Calculated properties

HSE06 on r2SCAN geometries gives an O atom (bonded to 3 In; 3.80 Å from the defect) at interstitial H (charge -1; as H on metal; nearest metals In at 1.8 Å, Ga at 2.4 Å, Ga at 2.9 Å, In at 2.9 Å and Zn at 3.0 Å) in amorphous In-Ga-Zn oxide (In:Ga:Zn = 3:2:1) (remark: such values missed their lab check; a learned potential made the glass; usually not the lowest form at this charge) a quadrupole coupling C_Q of ¹⁷O of 5.96 MHz.

DD-PBE0 on HSE06 geometries gives the zinc–fluorine complex (Zn$_{Al}$–F$_{O}$) in alpha-Al$_2$O$_3$ (charge +1, spin 1/2, about C1 symmetry, nucleus: O with 3 Al at 1.91 to 2.00 Å, with the most spin) an isotropic ¹⁷O hyperfine coupling a of -56.1 MHz, an axial ¹⁷O hyperfine coupling b (A∥ = a + 2b) of -119 MHz, a quadrupole coupling eQVzz/h of ¹⁷O of -13.0 MHz and a net spin on the atom (in its Voronoi cell) of 0.762 electrons.

r2SCAN+rVV10//rev-vdW-DF2 gives CO(ads) → C(ads) + O(ads) on Mo(110) covered with 8.9 Cl atoms nm⁻² (slab cell with a surface area of 1.12 nm²) (remark: the same calculation in rev-vdW-DF2 missed its lab check on clean surfaces' barriers; the barrier may be too high, as the path starts above the reactants' lowest state) an activation barrier from the adsorbed reactant of 1.39 eV and an energy of the transition state less that on the clean surface, both relative to the gas of 1.39 eV.

transition-state theory on r2SCAN+rVV10 predicts that one H2 molecule in amorphous Y$_2$O$_3$ network (at one cell's bottleneck, in a ring of 4 Y and 4 O atoms, centred 1 Å from the nearest atom of the undisturbed glass, closest contact H to O 1.61 Å) (remark: not checked against measurements; a learned potential made the glass; bonds of the glass change; for the intact gas, which may also react with the glass; uncertain by an order of magnitude or more; a real film may be far more permeable) has a log10 of the permeability in mol/(m s Pa) (that cell's, dilute gas, 25 °C) of -41.3, a log10 of the permeability in mol/(m s Pa) (that cell's, dilute gas, 200 °C) of -31.0 and a log10 of the permeability in mol/(m s Pa) (that cell's, dilute gas, 400 °C) of -25.8.

r2SCAN meta-GGA gives the recoil ejection of HfCl4 from the surface of reconstructed clean monoclinic HfO$_2$(001) in which each replaced O then gave way to 2 Cl, at 5.7 per nm² (HfCl$_4$ with its shared ligands kicked outward normal to the surface, its Hf bonded to 2 surface O atoms and its Cl atoms making 3 bonds to surface Hf, Hf 2.26 Å under the uppermost atom, 1.06 nm², 0 K) a mean Bader charge of the O bonded to it (before the kick) of -1.25 e.

r2SCAN on r2SCAN+rVV10 geometries predicts that one Ne atom in amorphous Ta$_2$O$_5$ network (at one cell's bottleneck, in a ring of 5 Ta and 5 O atoms, centred 1.82 Å from the nearest atom of the undisturbed glass, closest contact Ne to O 2.48 Å) (remark: not checked against measurements; a learned potential made the glass; the top is approximate, as no saddle converged) has a barrier to permeation (highest point of the easiest path through the glass, relative to the free gas) of 0.56 eV and a barrier to diffusion (highest point of the easiest path through the glass, relative to the lowest site) of 0.59 eV.

PBEsol on r2SCAN geometries predicts that osmium impurity atoms dissolved in ZrSi$_2$ (zirconium silicide) (Cmcm) (chemical potentials bounded by the elemental phases or spontaneous vacancy formation, competing compounds not considered) (remark: not checked against measurements) has an equilibrium activation energy of diffusion as an interstitial, from its most stable site (Zr-rich) of 3.61 eV and an equilibrium activation energy of diffusion as an interstitial, from its most stable site (Si-rich) of 3.61 eV.

HISS predicts that a vacancy of N next to interstitial H in beta-Si3N4 (P63/m) (on the N site with 3 Si neighbours at a mean 1.74 Å, net spin 1 μB at charge -1 and 0 μB at charge -2, in a metastable form at charge -1) (remark: one charge is never the lowest (negative U); such values missed their lab check) has an emission width at 0 K (electron capture at charge -1) of 0.63 eV and an emission width at 0 K (hole capture at charge -2) of 0.62 eV.

HSE06 on r2SCAN geometries gives an O atom (neighbours Ga at 1.90 Å (which has 4 O), Ga at 1.98 Å (4 O), Ga at 2.01 Å (4 O); 1.87 Å from the defect) at an O vacancy (charge +2; the missing O was bonded to 3 Ga; nearest metals Ga at 1.8 Å, Ga at 1.9 Å, Ga at 3.3 Å, Ga at 3.5 Å and Ga at 3.6 Å) in amorphous In-Ga oxide (In:Ga = 1:5) (remark: such values missed their lab check; a learned potential made the glass; includes a lasting rearrangement of the glass) a quadrupole coupling C_Q of ¹⁷O of 7.73 MHz and a field-gradient asymmetry η of 0.33.

ωB97M-V/C-PCM//B3LYP-D4 predicts that the aqueous cleavage of the Ga-O bond of Ga(OH)2(H2O)-OGa(OH)2(H2O) (a cluster model of Ga2O3) by HO2⁻ (keeping its O-O bond) (3 further explicit waters, etchant at 1 mol/L, a path on which the metal first binds the new group) (remark: this method missed its lab check; the metal has fewer neighbors than in many solids, so may react far more easily than its film; the metal may hold too few waters; ωB97M-V's barriers on metals are below measured ones; forms with a further bridge, which can be much lower, were left out) has a Gibbs energy barrier at 25 °C (largest rise from the reactants or any minimum reached first) of 36.0 kJ/mol and a log10 of the Eyring rate per bond in s⁻¹ (25 °C, 1 mol/L of etchant) of 6.5.

DFT (PBEsol) gives a freestanding 2.94 nm (100) film of Ni (Fm$\bar{3}$m) (17-atomic-layer-thick film) a relaxed interlayer spacing (layers 1 and 2 from the top) of 1.671 Å, a relaxed interlayer spacing (layers 2 and 3 from the top) of 1.745 Å and a relaxed interlayer spacing (layers 3 and 4 from the top) of 1.738 Å.

r2SCAN meta-GGA gives polar orthorhombic (Pca21) ZrO$_2$ with Ta on 6.25% of the cation sites and N on 3.12% of the anion sites (unstressed, a single quasi-random Zr$_{30}$Ta$_2$O$_{62}$N$_2$ supercell, uniform P reversal in which polar and spacer layers trade places) (remark: not checked against measurements; another path to the same state is lower) a switching barrier of 67.7 meV per formula unit.

r2SCAN ΔSCF on r2SCAN+rVV10 geometries predicts that a C atom (in CH3; bonded to 3 H, and to C of the surface) of reacted SiMe3Cl (split into C2H6ClSi (on C) and CH3 (on C)) on bare diamond(100), with symmetric dimers (2×1) (coverage 0.99 per nm²) (remark: not checked against measurements; other products may be lower) has a core-level C 1s binding-energy shift (relative to C bonded to 3 H and Si in gaseous SiMe3Cl) of -0.32 eV, an initial-state part of the C 1s shift (relative to C bonded to 3 H and Si in gaseous SiMe3Cl) of 1.25 eV and a final-state (screening) part of the C 1s shift (relative to C bonded to 3 H and Si in gaseous SiMe3Cl) of -1.57 eV.

HSE06+D3(BJ) gives V_Se with an added F in the near-interface region of amorphous Al$_2$O$_3$ on a WSe$_2$ monolayer (interface 1, 1.6 Å deep in the monolayer WSe$_2$) (remark: one site in one model; includes a wider rearrangement of the stack; not checked against measurements) a binding energy (positive if bound) relative to a free F atom (charge 0 before and after) of 4.15 eV, a binding energy (positive if bound) relative to a free F atom (charge -1 before and after) of 5.61 eV, a binding energy (positive if bound) relative to a free F atom (charge -2 before and after) of 6.03 eV, a binding energy (positive if bound) relative to a free F atom (Fermi level at the VBM of monolayer WSe2) of 4.95 eV and a binding energy (positive if bound) relative to a free F atom (Fermi level at mid-gap of monolayer WSe2) of 5.25 eV.

PBEsol on r2SCAN+rVV10 geometries predicts that a slab model of the orthorhombic Pca21 Hf$_{0.5}$Zr$_{0.5}$O$_2$ (011) surface (free-standing, 8 cation layers) (c is the polar axis, cation planes alternate between Hf and Zr, added ion pairs (H⁺ on the negative surface, OH⁻ on the positive), 3 per 1×2 cell of 75 Å²) (remark: not checked against measurements; includes the effect of the field from its faces' net charge; the bare film is only metastable; it may have no barrier to the lower form; only metastable) has an energy change from the bare film (per pair of charges put on the faces, taking up H2O, negative if favorable) of -2.335 eV.

r2SCAN+rVV10 predicts that a freestanding ZrO$_2$ membrane with ($\bar{1}$11) faces and 6 cation layers, derived from the monoclinic P21/c polymorph (each face with 2 H$_2$O taken up, 2 Gd-for-Zr substitution plus 1 O vacancy per 44 Å² cell, dopants in the slab center) (remark: not checked against measurements; sensitive to the arrangement of H) has a magnitude of the change on doping in the vacuum-level step of 0.47 eV.

r2SCAN+rVV10 predicts that the band of the antisymmetric C-H stretch of CH3 bonded to O (2 modes per cell) at the reacting site before the step OMe* + H* → MeOH (earlier: MeOH dissociates at a bond to H) on bare Rh(111) (1.0 nm² cell) has a mean length of the stretching bonds of 1.093 Å and a Cartesian force constant between the bond's two atoms (along the bond) of 29.8 eV/Å².

r2SCAN meta-GGA gives a Ga atom (neighbours O at 1.86, 1.87, 1.88 and 1.89 Å; nearest metal Ga at 3.10 Å; 4.35 Å from the defect) at an O vacancy with one H 3.7 Å away (charge 0; as H on metal; the missing O was bonded to 2 In and 1 Ga; the metals nearest to the vacant site are In at 2.0 Å, Zn at 2.2 Å, Zn at 2.6 Å, Zn at 2.7 Å and Ga at 2.9 Å) in amorphous InGaZnO$_4$ generated with a cooling rate of 270 K/ps (remark: a learned potential made the glass; it may ionize in a larger cell) a net s spin on the atom (in its PAW sphere) of 0.002 electrons, a net p spin on the atom (in its PAW sphere) of 0.001 electrons and a net d spin on the atom (in its PAW sphere) of 0.000 electrons.

HSE06 hybrid DFT gives the magnesium–magnesium complex (Mg$_{In}$–Mg$_{In}$) in bixbyite In$_2$O$_3$ (charge -1, spin 1/2, on the In site with 6 O at a mean 2.18 Å and the In site with 6 O at a mean 2.19 Å, about C1 symmetry, nucleus: O with 2 Mg at 2.10 to 2.26 Å and 1 In at 2.27 Å, with the most spin) (remark: this charge is never the stable one) an isotropic ¹⁷O hyperfine coupling a of -45.3 MHz, an axial ¹⁷O hyperfine coupling b (A∥ = a + 2b) of -120 MHz, a quadrupole coupling eQVzz/h of ¹⁷O of -14.8 MHz, a field-gradient asymmetry η of 0.18, a net spin on the atom (in its Voronoi cell) of 0.819 electrons and a net s spin on the atom (in its PAW sphere) of 0.012 electrons.

rev-vdW-DF2 predicts that solid Bi(C10H21O)3 (C10H21O has SMILES CC(C)C([O-])(C(C)C)C(C)C) (molecular crystal, space group P21/c, 4 formula units per primitive cell) (remark: this method missed its lab check on differences between like compounds; this functional's sublimation energies depend on the pseudopotentials) has a static sublimation energy (no vibrations) of 172.0 kJ/mol, a sublimation enthalpy at 298 K (estimated as the static energy minus 2RT) of 167.1 kJ/mol, an energy to separate the crystal into unrelaxed molecules of 179.9 kJ/mol and an energy change of a free molecule on relaxing from its shape in the crystal of -7.9 kJ/mol.

r2SCAN+rVV10 predicts that the etch step *ReO3 + *Cl → ReO3Cl(g) (the Re is an adatom, and takes Cl from the terrace) on Re(0001) + 1.0 Cl nm⁻² (terrace) (1.05 nm² slab cell) has a zero-point correction to the reaction energy (to the separated products) of 0.00 eV.

HISS gives an N vacancy with 2 H atoms added near the interface between Si$_3$N$_4$ and the polar faces of Al$_{0.25}$Ga$_{0.75}$N (interface 1: metal-face Al$_{0.25}$Ga$_{0.75}$N(0001)/Si$_3$N$_4$, 1.4 Å into Al$_{0.25}$Ga$_{0.75}$N) (remark: one site in one model; a metastable level in HSE06; the passivant doesn't stay bonded at the defect; its depth differs with its charge; the same calculation in HSE06 missed its lab check) a transition level above valence band of Al0.25Ga0.75N (+3/+2) of 2.86 eV and a transition level above valence band of Al0.25Ga0.75N (+2/+1) of 2.28 eV.

HSE06 ΔSCF on r2SCAN+rVV10 geometries predicts that a C atom (bonded to 3 H and N; one of 8 alike) of intact adsorbed Hf(NMe2)4 on amorphous Si2N2O with 1.7 NH2, 3.4 OH and 3.4 NH per nm² (coverage 0.85 per nm²) (remark: not checked against measurements; one small patch, and a learned potential made the glass; the surface is metastable, as it has a lower form) has a core-level C 1s binding-energy shift (relative to C bonded to 3 H and N in gaseous Hf(NMe2)4, a mean over 8 such atoms) of -0.40 eV.

r2SCAN meta-GGA predicts that the 16 non-hydroxyl O atoms (those within 4 Å of the defect) at two interstitial H from a split H2 (charge 0; as one H on metal and a hydroxyl; the metals nearest to either H are In at 1.7 Å, Zn at 2.5 Å, Ga at 2.6 Å, In at 2.6 Å and Ga at 3.0 Å) in amorphous In-Ga-Zn oxide (In:Ga:Zn = 2:1:1) (remark: not checked against measurements; a learned potential made the glass; the structure isn't a minimum in HSE06) has a mean initial-state O 1s binding-energy shift (relative to the same atoms without the defect) of -0.03 eV.

ωB97M-V//ωB97X-D3(BJ) predicts that the gas-phase ligand exchange ReF6 + SiH3N(CH3)2 → Re(N(CH3)2)F5 + SiH3F (remark: not checked against measurements; strong spin-orbit coupling is left out) has a reaction enthalpy at 298 K of -155.5 kJ/mol, a Gibbs energy of reaction at 100 °C and 1 bar of -153.7 kJ/mol, a Gibbs energy of reaction at 200 °C and 1 bar of -152.4 kJ/mol, a Gibbs energy of reaction at 300 °C and 1 bar of -150.9 kJ/mol and a Gibbs energy of reaction at 400 °C and 1 bar of -149.3 kJ/mol.

harmonic transition-state theory on RPBE//rev-vdW-DF2 predicts that the reaction Ru(Me-amd)2(CO)2* → Ru(Me-amd)2(CO)* + CO* on Ru(0001) precovered with 5.0 CH3 per nm² (1.59 nm² cell, Me-amd: N,N'-dimethylacetamidinate) (remark: any barrier to entering the layer is left out; may be too fast, as any rise to the separated fragments isn't counted) has a log10 of the reaction probability per collision from the gas (300 °C, if the layer doesn't block it) of -30.1.

r2SCAN ΔSCF on r2SCAN+rVV10 geometries gives a Si atom (bonded to 4 O) of intact adsorbed Si(OEt)4 on bare GaAs(110) (coverage 0.74 per nm²) (remark: not checked against measurements) a core-level Si 2p3/2 binding-energy shift (relative to Si bonded to 4 O in gaseous Si(OEt)4) of 0.82 eV, an initial-state part of the Si 2p3/2 shift (relative to Si bonded to 4 O in gaseous Si(OEt)4) of 2.27 eV and a final-state (screening) part of the Si 2p3/2 shift (relative to Si bonded to 4 O in gaseous Si(OEt)4) of -1.45 eV.

HSE06 hybrid DFT gives interstitial O near the interface of amorphous HfO2 on amorphous SiO2 (2.1 Å into the amorphous HfO2 from interface 2, bonded to 1 Hf + 1 Si at charge 0, bonded to 2 Hf + 1 Si at charge -2) (remark: one site in one model; a metastable level; its depth differs with its charge; this method missed its lab check) a transition level above valence band of amorphous HfO2 (-1/-2) of 1.63 eV, a transition level below conduction band of amorphous HfO2 (-1/-2) of 3.92 eV, a transition level above valence band of amorphous SiO2 (-1/-2) of 2.11 eV and a transition level below conduction band of amorphous SiO2 (-1/-2) of 5.37 eV.

HSE06-D3(BJ)//r2SCAN+rVV10 with a CCSD(T) cluster correction gives the etch step (*Ge)SiH2Cl + H2O(g) → *GeH + SiH2Cl(OH)(g) (H2O breaking the last Si-Ge back bond) on H/Ge(111) at a coverage of one H on every top-layer Ge atom (A$_{cell}$ = 1.25 nm²) (remark: not checked against measurements) an adsorption energy before reaction (negative if bound) of -0.16 eV, a reaction energy (from the separated reactants to the separated products) of -0.46 eV, a reaction energy (from the separated reactants to the adsorbed products, before desorption) of -0.75 eV and a desorption energy of the gaseous product of 0.29 eV.

DD-PBE0 on HSE06 geometries predicts that an osmium-on-silicon substitution (Os$_{Si}$) in 4H-CSi (4H polytype, charge +1, spin 1/2, on the quasi-cubic site of Si, about Cs symmetry, nucleus: Si with 4 C at 1.88 to 1.90 Å, 3.15 Å from the atom with the most spin) (remark: the isotropic part lacks core polarization) has an isotropic ²⁹Si hyperfine coupling a of 3.24 MHz and an axial ²⁹Si hyperfine coupling b (A∥ = a + 2b) of -0.33 MHz.

LAK on r2SCAN geometries gives an O atom (bonded to 2 In and 2 Zn; to 2 In and 1 Zn without the defect; 2.56 Å from the defect) at an O vacancy holding one H (charge -1; as H on metal; the missing O was bonded to 2 In and 2 Zn; nearest metals Zn at 1.7 Å, Zn at 2.0 Å, In at 2.1 Å, In at 2.1 Å and In at 3.1 Å) in amorphous In-Ga-Zn oxide (In:Ga:Zn = 1:1:2) (remark: such values missed their lab check; a learned potential made the glass; it may ionize in a larger cell; metals trap two of the electrons, and in HSE06 such forms are almost never as stable as charge +1) a quadrupole coupling C_Q of ¹⁷O of -1.63 MHz.

PBEsol on r2SCAN+rVV10 geometries predicts that a ferroelectric o-phase (Pca21) Hf$_{0.5}$Zr$_{0.5}$O$_2$ (001) layer between two grounded Ti-terminated TiN (111) contacts (8 cation planes thick, ordered alloy, rock-salt TiN strained to fit the film, single domain, polarization counted from cubic fluorite, with Sn in place of all the outermost cations at its top interface, at the bottom electrode) (remark: the same calculation in r2SCAN+rVV10 missed its lab check; an interface reacted; includes any change in the interface's bonding) has a change in the electron barrier on polarization switching (pointing away from the electrode minus toward it) of 0.32 eV.